Calculations on the sodium lithium tantalum oxide NaLiTa2O6 (#146) with MACE-MPA-0 (machine-learned potential) yield a cell volume per atom of 11.7 A^3/atom.
Calculations on the Y-Mn-Al compound YMnAl (#129) (fixed YMnSi cell) with PW91 yield a N(E) within ~0.2 eV of EF of 0.992 states/eV per atom, a spin polarisation near the Fermi level of -26.00 % and a maximum local spin moment of 2.179 Bohr magnetons.
Calculations on MgPbS2 (Pmmn) with DFT (PBEsol) yield a softest optical mode frequency at q = 0 (negative if unstable) of -75.53 cm^-1, a ⟨ε∞⟩ of 9.608 and a zero-frequency electronic refractive index (directional average) of 3.100.
Calculations on Ge2Ni6P (#189) (at 4 GPa) with DFT-LDA yield a cell volume per atom of 10.8 A^3/atom.
Calculations on Sr2HfTiO6 (P4/mmm) (at 3 GPa) with DFT (PBEsol) yield a cell volume per atom of 12.6 A^3/atom.
With DFT (PBEsol), we obtain for C2SiTi (#186) ((0001) biaxial strain, ε = -1%) a cell parameter a of 3.189 Å, a length of lattice vector c of 10.39 Å, a density ρ of 3.627 g/cm3, a mean distance to the closest neighbouring atom of 1.909 Å, a minimum first-shell distance around Ti of 1.963 Å and a longest Ti bond length in the first coordination shell of 2.103 Å.
Calculations on O8Si3Ti (#115) (under uniaxial strain of +2% in the [001] direction) with rigid-ion Morse (force field) yield a cell volume per atom of 18.5 A^3/atom.
With DFT (PBE), we obtain for the yttrium scandium indium nitride YSc2InN4 (#10) (shear strain of +3% between the [100] and [010] directions) (remark: doubtful: it includes the strain energy of another functional's geometry) a strain energy of 4.701 meV atom⁻¹.
Calculations on the La-Ga compound LaGa2 (#191) ((0001) biaxial strain, ε = -0.5%) with DFT (PBE) yield a N(E) within ~0.2 eV of EF of 0.539 states/eV per atom, a mean magnitude of the group velocity on the Fermi surface of 4.708 10⁵ m/s, a strain energy of 0.747 meV atom⁻¹ and an avg. in-plane stress (+ = tension) of -0.869 GPa.
Calculations on SrZrNi4P4 (C2/m) with SevenNet-l3i5 (machine-learned potential) yield a GH of 47.90 GPa and a Young's modulus (Voigt–Reuss–Hill average) of 127.6 GPa.
With GFN1-xTB (tight binding), we obtain for Pb6Sn2Se3Te5 (Amm2) (+0.5% biaxial strain in the (001) plane) a cell volume per atom of 27.6 A^3/atom.
Calculations on the platinum palladium nickel silicide PtPd2NiSi4 (#6) (under uniaxial strain of +3% in the [010] direction) with DFT (PBEsol) yield a cell parameter a of 5.409 Å, a lattice constant b of 3.577 Å, a length of lattice vector c of 5.819 Å, a density ρ of 8.539 g/cm3, a mean distance to the closest neighbouring atom of 2.374 Å and a minimum first-shell distance around Pt of 2.355 Å.
Calculations on the titanium aluminum nitride Ti2AlN (#194) ((0001) biaxial strain, ε = -2.4%) with DFT (PBE) yield a N(E) within ~0.2 eV of EF of 0.457 states/eV per atom, a strain energy of 16.42 meV atom⁻¹ and an avg. in-plane stress (+ = tension) of -8.698 GPa.
Calculations on Hg2ISb (#156) with SevenNet-0 (machine-learned potential) yield a cell volume per atom of 34.1 A^3/atom.
With DFT (PBE), we obtain for the europium nickel germanide EuNi2Ge2 (#139) (under uniaxial strain of -0.5% in the [110] direction) a mean transverse normal strain of 0.172 %.
Calculations on the hafnium titanium tantalum nitride HfTi2Ta3N6 (#25) (under uniaxial strain of -0.75% in the [001] direction) with r2SCAN meta-GGA yield a cell volume per atom of 10.4 A^3/atom.